1. reaction Ir(EtCp)(chd)* + O* → Ir(EtCp)* + cyclo[CH(O)CHCH2CH2CHCH]* on Ir(111) precovered with 7.4 O per nm², 1.61 nm² cell, chd: 1,3-cyclohexadiene: optB88-vdW//rev-vdW-DF2 (remark: the same calculation in rev-vdW-DF2 missed its lab check on clean surfaces' barriers; includes a transfer of charge that depends on the cell, and is probably overstated; an adsorbed state may be short-lived; DFT didn't follow the whole path) E_a relative to separately adsorbed reactants 1.32 eV
2. reaction Rh(acac)(cod)* + O* → Rh(cyclo[CCH2CH2CHCHCH2CH2CH])(acac)* + OH* on Rh(100), acac: acetylacetonate, cod: 1,5-cyclooctadiene: r2SCAN+rVV10//rev-vdW-DF2 (remark: the same calculation in rev-vdW-DF2 missed its lab check) E_a relative to separately adsorbed reactants 0.54 eV